* Sr4Pt3Si in Pmm2: r2SCAN meta-GGA unscreened intraband plasma energy 3.01 eV, lowest principal unscreened plasma frequency 1.33 eV, lowest plasmon energy ħω_pl 7.43 eV, absorptance averaged over the solar spectrum in the opaque limit 54 %, luminous transmittance T_lum for a 10 nm thin film 39 %, bandwidth of hyperbolic dispersion 0.13 eV
* UPTe in I4/mmm: r2SCAN meta-GGA unscreened intraband plasma energy 2.15 eV, lowest plasmon energy ħω_pl 17.36 eV, absorptance averaged over the solar spectrum in the opaque limit 53 %, luminous transmittance T_lum for a 10 nm thin film 32 %, ⟨ε_2^inter⟩ (800–2500 nm) 23
* Ta4CuGe in I422: r2SCAN meta-GGA unscreened intraband plasma energy 3.51 eV, lowest principal unscreened plasma frequency 2.78 eV, lowest plasmon energy ħω_pl 20.14 eV, absorptance averaged over the solar spectrum in the opaque limit 45 %, luminous transmittance T_lum for a 10 nm thin film 23 %, bandwidth of hyperbolic dispersion 0.00 eV
* YPt2Zn2 in I4/mmm: r2SCAN meta-GGA unscreened intraband plasma energy 5.60 eV, lowest principal unscreened plasma frequency 5.52 eV, lowest plasmon energy ħω_pl 11.94 eV, quasi-static Q_LSPR (−ε_1/ε_2) at 633 nm 0.29, absorptance averaged over the solar spectrum in the opaque limit 34 %, luminous transmittance T_lum for a 10 nm thin film 33 %
* Ir3InAl2 in P4/mmm: r2SCAN meta-GGA unscreened intraband plasma energy 5.54 eV, lowest principal unscreened plasma frequency 5.45 eV, lowest plasmon energy ħω_pl 19.86 eV, absorptance averaged over the solar spectrum in the opaque limit 45 %, luminous transmittance T_lum for a 10 nm thin film 33 %, bandwidth of hyperbolic dispersion 0.00 eV
* Y3Pt2Au in P4/mmm: r2SCAN meta-GGA unscreened intraband plasma energy 5.85 eV, lowest principal unscreened plasma frequency 4.98 eV, lowest plasmon energy ħω_pl 12.03 eV, quasi-static Q_LSPR (−ε_1/ε_2) at 633 nm 0.54, absorptance averaged over the solar spectrum in the opaque limit 38 %, luminous transmittance T_lum for a 10 nm thin film 52 %
* CaYbSbI in R3m: r²SCAN+rVV10 unscreened intraband plasma energy 0.41 eV, lowest plasmon energy ħω_pl 13.82 eV, absorptance averaged over the solar spectrum in the opaque limit 75 %, luminous transmittance T_lum for a 10 nm thin film 60 %, bandwidth of hyperbolic dispersion 0.00 eV, ⟨ε_2^inter⟩ (800–2500 nm) 3.1
* SrPtAs in I4_1md: r2SCAN meta-GGA unscreened intraband plasma energy 3.63 eV, lowest principal unscreened plasma frequency 3.23 eV, lowest plasmon energy ħω_pl 13.85 eV, quasi-static Q_LSPR (−ε_1/ε_2) at 633 nm 0.01, absorptance averaged over the solar spectrum in the opaque limit 54 %, luminous transmittance T_lum for a 10 nm thin film 40 %
* Hf3Pd7 in C2/m: r2SCAN meta-GGA unscreened intraband plasma energy 2.63 eV, lowest principal unscreened plasma frequency 1.48 eV, lowest plasmon energy ħω_pl 10.23 eV, absorptance averaged over the solar spectrum in the opaque limit 48 %, luminous transmittance T_lum for a 10 nm thin film 22 %, bandwidth of hyperbolic dispersion 0.00 eV
* Rh5Sn in C2/m: r2SCAN meta-GGA unscreened intraband plasma energy 4.19 eV, lowest principal unscreened plasma frequency 3.47 eV, lowest plasmon energy ħω_pl 21.36 eV, quasi-static Q_LSPR (−ε_1/ε_2) at 633 nm 0.71, absorptance averaged over the solar spectrum in the opaque limit 26 %, luminous transmittance T_lum for a 10 nm thin film 16 %
* Sr2IrPdN in P4/mmm: r2SCAN meta-GGA unscreened intraband plasma energy 4.32 eV, lowest principal unscreened plasma frequency 1.45 eV, lowest plasmon energy ħω_pl 5.11 eV, quasi-static Q_LSPR (−ε_1/ε_2) at 633 nm 0.03, absorptance averaged over the solar spectrum in the opaque limit 45 %, luminous transmittance T_lum for a 10 nm thin film 38 %
* AgAuBi in P4/nmm: r2SCAN meta-GGA unscreened intraband plasma energy 6.75 eV, lowest principal unscreened plasma frequency 6.20 eV, lowest plasmon energy ħω_pl 10.67 eV, quasi-static Q_LSPR (−ε_1/ε_2) at 633 nm 1.3, absorptance averaged over the solar spectrum in the opaque limit 23 %, luminous transmittance T_lum for a 10 nm thin film 23 %
* Y2Cu2Sb in P4/mbm: r2SCAN meta-GGA unscreened intraband plasma energy 3.01 eV, lowest principal unscreened plasma frequency 2.59 eV, lowest plasmon energy ħω_pl 14.40 eV, absorptance averaged over the solar spectrum in the opaque limit 45 %, luminous transmittance T_lum for a 10 nm thin film 23 %, bandwidth of hyperbolic dispersion 0.00 eV
* Y2MnAuC in P4/mmm: r2SCAN meta-GGA unscreened intraband plasma energy 3.13 eV, lowest principal unscreened plasma frequency 3.02 eV, lowest plasmon energy ħω_pl 13.48 eV, absorptance averaged over the solar spectrum in the opaque limit 50 %, luminous transmittance T_lum for a 10 nm thin film 31 %, bandwidth of hyperbolic dispersion 0.00 eV
* Sc2PtCu in P4/mmm: r2SCAN meta-GGA unscreened intraband plasma energy 5.78 eV, lowest principal unscreened plasma frequency 5.54 eV, lowest plasmon energy ħω_pl 12.99 eV, quasi-static Q_LSPR (−ε_1/ε_2) at 633 nm 0.68, absorptance averaged over the solar spectrum in the opaque limit 39 %, luminous transmittance T_lum for a 10 nm thin film 52 %
* AuCu3-type ThSn3: r2SCAN meta-GGA unscreened intraband plasma energy 7.37 eV, lowest plasmon energy ħω_pl 14.69 eV, quasi-static Q_LSPR (−ε_1/ε_2) at 633 nm 0.28, absorptance averaged over the solar spectrum in the opaque limit 27 %, luminous transmittance T_lum for a 10 nm thin film 17 %, ⟨ε_2^inter⟩ (800–2500 nm) 26
* Sc5Rh4Pd in P4/mmm: r2SCAN meta-GGA unscreened intraband plasma energy 4.54 eV, lowest principal unscreened plasma frequency 3.83 eV, lowest plasmon energy ħω_pl 10.83 eV, quasi-static Q_LSPR (−ε_1/ε_2) at 633 nm 0.55, absorptance averaged over the solar spectrum in the opaque limit 40 %, luminous transmittance T_lum for a 10 nm thin film 48 %
* SrRhAl5 in P4/mmm: r2SCAN meta-GGA unscreened intraband plasma energy 4.79 eV, lowest principal unscreened plasma frequency 3.78 eV, lowest plasmon energy ħω_pl 14.62 eV, quasi-static Q_LSPR (−ε_1/ε_2) at 633 nm 0.03, absorptance averaged over the solar spectrum in the opaque limit 40 %, luminous transmittance T_lum for a 10 nm thin film 20 %
* BaRh2Ga2 in I4/mmm: r2SCAN meta-GGA unscreened intraband plasma energy 2.76 eV, lowest plasmon energy ħω_pl 11.76 eV, quasi-static Q_LSPR (−ε_1/ε_2) at 633 nm 0.24, absorptance averaged over the solar spectrum in the opaque limit 43 %, luminous transmittance T_lum for a 10 nm thin film 31 %, bandwidth of hyperbolic dispersion 0.00 eV
* ZrSnGe in Cmcm: r2SCAN meta-GGA unscreened intraband plasma energy 3.09 eV, lowest principal unscreened plasma frequency 1.73 eV, lowest plasmon energy ħω_pl 16.38 eV, absorptance averaged over the solar spectrum in the opaque limit 42 %, luminous transmittance T_lum for a 10 nm thin film 14 %, bandwidth of hyperbolic dispersion 0.00 eV
* ZrNi4Zn3 in Pmma: r2SCAN meta-GGA unscreened intraband plasma energy 3.31 eV, lowest principal unscreened plasma frequency 2.09 eV, lowest plasmon energy ħω_pl 14.23 eV, quasi-static Q_LSPR (−ε_1/ε_2) at 633 nm 0.02, absorptance averaged over the solar spectrum in the opaque limit 41 %, luminous transmittance T_lum for a 10 nm thin film 23 %
* LaAu9Zn3 in C2/m: r2SCAN meta-GGA unscreened intraband plasma energy 4.90 eV, lowest principal unscreened plasma frequency 4.61 eV, quasi-static Q_LSPR (−ε_1/ε_2) at 633 nm 0.93, absorptance averaged over the solar spectrum in the opaque limit 29 %, luminous transmittance T_lum for a 10 nm thin film 30 %, bandwidth of hyperbolic dispersion 0.00 eV
* CuZn3Ga in Cmcm: r2SCAN meta-GGA unscreened intraband plasma energy 7.27 eV, lowest principal unscreened plasma frequency 6.05 eV, lowest plasmon energy ħω_pl 13.05 eV, quasi-static Q_LSPR (−ε_1/ε_2) at 633 nm 0.37, absorptance averaged over the solar spectrum in the opaque limit 26 %, luminous transmittance T_lum for a 10 nm thin film 10 %
* Ti5MoZn2 in I4/mmm: r2SCAN meta-GGA unscreened intraband plasma energy 3.37 eV, lowest principal unscreened plasma frequency 2.42 eV, lowest plasmon energy ħω_pl 17.04 eV, absorptance averaged over the solar spectrum in the opaque limit 43 %, luminous transmittance T_lum for a 10 nm thin film 20 %, bandwidth of hyperbolic dispersion 0.00 eV